DFT results

| Compound | Case | Functional | Remark | Change in the top electron barrier on going from the stoichiometric to the off-stoichiometric interface [eV] |
|---|---|---|---|---|
| (001)-oriented polar orthorhombic HfO2 (space group Pca2_1) between short-circuited (110)-oriented molybdenum electrodes | 8 cation planes thick, bcc Mo strained to fit the film, abrupt single-domain model, polarization counted from cubic fluorite, with 1 O removed for each outermost cation at its top interface, polarized toward the top interface | TASK on r2SCAN+rVV10 geometries | not checked against measurements | -2.01 |
| (001)-oriented polar orthorhombic HfO2 (space group Pca2_1) between short-circuited (110)-oriented tungsten electrodes | 8 cation planes thick, bcc W strained to fit the film, abrupt single-domain model, polarization counted from cubic fluorite, with 1/2 O removed for each outermost cation at its top interface, polarized toward the top interface | r2SCAN+rVV10 | not checked against measurements | -0.87 |
| a shorted capacitor of polar (Pca21) Hf0.5Zr0.5O2 (111) between Pt(111) electrodes | 6 cation planes thick, ordered alloy, fcc Pt strained to fit the film, abrupt single-domain model, polarization counted from cubic fluorite, with Al in place of all the outermost cations and 1/2 O removed for each outermost cation at its top interface, polarized away from the top interface | r2SCAN+rVV10 | not checked against measurements; an electrode reconstructed; an electrode reconstructed in the reference capacitor | 0.01 |
| (001)-oriented polar orthorhombic ZrO2 (space group Pca2_1) between short-circuited (110)-oriented tungsten electrodes | 8 cation planes thick, bcc W strained to fit the film, abrupt single-domain model, polarization counted from cubic fluorite, with 1 O added for each outermost cation at its top interface, polarized toward the top interface | TASK on r2SCAN+rVV10 geometries | not checked against measurements | -0.66 |
| a shorted capacitor of polar (Pca21) ZrO2 (001) between Ti-ended TiN(111) electrodes | 8 cation planes thick, rock-salt TiN strained to fit the film, abrupt single-domain model, polarization counted from cubic fluorite, with 1/2 O added and 1/2 H added for each outermost cation at its top interface, polarized away from the top interface | TASK on r2SCAN+rVV10 geometries | not checked against measurements; a band edge is near the Fermi level in r2SCAN+rVV10, so carriers may spill into the film; electrons in the film probably pin an interface's barrier; a band edge is near the Fermi level in r2SCAN+rVV10, so carriers may spill into the film in the reference capacitor; electrons in the film probably pin an interface's barrier in the reference capacitor | -0.03 |
| (001)-oriented polar orthorhombic ZrO2 (space group Pca2_1) between short-circuited (110)-oriented molybdenum electrodes | 8 cation planes thick, bcc Mo strained to fit the film, abrupt single-domain model, polarization counted from cubic fluorite, with 1/2 O removed and 1/2 N added for each outermost cation at its top interface, polarized away from the top interface | r2SCAN+rVV10 | not checked against measurements | -0.13 |
| (111)-oriented polar orthorhombic Hf0.5Zr0.5O2 (space group Pca2_1) between short-circuited (0001)-oriented ruthenium electrodes | 6 cation planes thick, ordered alloy, hcp Ru strained to fit the film, abrupt single-domain model, polarization counted from cubic fluorite, with Sn in place of all the outermost cations at its top interface, polarized away from the top interface | RPBE on r2SCAN+rVV10 geometries | not checked against measurements; the film became distorted at an interface | 0.64 |
| a shorted capacitor of polar (Pca21) Hf0.5Zr0.5O2 (001) between Mo(110) electrodes | 8 cation planes thick, ordered alloy, bcc Mo strained to fit the film, abrupt single-domain model, polarization counted from cubic fluorite, with V in place of all the outermost cations and 1/2 O added for each outermost cation at its top interface, polarized toward the top interface | PBEsol on r2SCAN+rVV10 geometries | not checked against measurements; sensitive to spin | 0.73 |